{"formula": "orthorhombic CeCu4Al", "sg": "Cmmm, no. 65", "xc": "r2SCAN", "Ce-5d N(E_F) per eV per Ce atom": 1.12, "Ce-4f N(E_F) per eV per Ce atom": 1.26, "Cu-3d N(E_F) per eV per Cu atom": 0.12, "Al-3p N(E_F) per eV per Al atom": 0.49}
{"formula": "orthorhombic Pt3In2Bi", "sg": "Cmcm, no. 63", "xc": "r2SCAN", "Pt-5d N(E_F) per eV per Pt atom": 0.23, "In-5s N(E_F) per eV per In atom": 0.082, "In-5p N(E_F) per eV per In atom": 0.37, "Bi-6s N(E_F) per eV per Bi atom": 0.055, "Bi-6p N(E_F) per eV per Bi atom": 0.46}
{"formula": "hexagonal ScCr6P4", "sg": "P-6m2, no. 187", "xc": "r2SCAN", "Sc-3d N(E_F) per eV per Sc atom": 0.40, "Cr-3d N(E_F) per eV per Cr atom": 0.40, "P-3p N(E_F) per eV per P atom": 0.086}
{"formula": "orthorhombic IrPdGe2", "sg": "Pmn2_1, no. 31", "xc": "r2SCAN", "Ir-5d N(E_F) per eV per Ir atom": 0.20, "Pd-4d N(E_F) per eV per Pd atom": 0.072, "Ge-4s N(E_F) per eV per Ge atom": 0.025, "Ge-4p N(E_F) per eV per Ge atom": 0.12}
{"formula": "orthorhombic Y3RuPt2InSn2", "sg": "Amm2, no. 38", "xc": "r2SCAN", "Sn-5p N(E_F) per eV per Sn atom": 0.51}
{"formula": "LaNi4Si", "sg": "Cmmm", "xc": "r2SCAN", "La-5d N(E_F) per eV per La atom": 0.51, "La-4f N(E_F) per eV per La atom": 0.056, "Ni-3d N(E_F) per eV per Ni atom": 0.56, "Si-3p N(E_F) per eV per Si atom": 0.40}
{"formula": "orthorhombic cobalt distannide (CoSn2)", "sg": "Cmce, no. 64", "xc": "r2SCAN", "Co-3d N(E_F) per eV per Co atom": 0.66, "Sn-5s N(E_F) per eV per Sn atom": 0.038, "Sn-5p N(E_F) per eV per Sn atom": 0.12}
{"formula": "tetragonal Nb2Ni2Zn", "sg": "P4/mbm, no. 127", "xc": "r2SCAN", "Nb-4d N(E_F) per eV per Nb atom": 1.03, "Ni-3d N(E_F) per eV per Ni atom": 0.52, "Zn-3d N(E_F) per eV per Zn atom": 0.015}
{"formula": "orthorhombic Fe2RhPd5", "sg": "Pbam, no. 55", "xc": "r2SCAN", "Fe-3d N(E_F) per eV per Fe atom": 0.40, "Rh-4d N(E_F) per eV per Rh atom": 0.75, "Pd-4d N(E_F) per eV per Pd atom": 0.46}
{"formula": "Zr6SnSb", "sg": "Amm2", "xc": "r2SCAN", "Zr-4d N(E_F) per eV per Zr atom": 0.75, "Sn-5s N(E_F) per eV per Sn atom": 0.017, "Sn-5p N(E_F) per eV per Sn atom": 0.22, "Sb-5s N(E_F) per eV per Sb atom": 0.019, "Sb-5p N(E_F) per eV per Sb atom": 0.14}
{"formula": "orthorhombic La3NiPd3", "sg": "Imm2, no. 44", "xc": "r2SCAN", "La-5d N(E_F) per eV per La atom": 0.85, "La-4f N(E_F) per eV per La atom": 0.073, "Ni-3d N(E_F) per eV per Ni atom": 0.51, "Pd-4d N(E_F) per eV per Pd atom": 0.16}
{"formula": "tetragonal Ta4Ru5In", "sg": "P4/mmm, no. 123", "xc": "r2SCAN", "Ta-5d N(E_F) per eV per Ta atom": 0.88, "Ru-4d N(E_F) per eV per Ru atom": 0.69, "In-5s N(E_F) per eV per In atom": 0.043, "In-5p N(E_F) per eV per In atom": 0.069}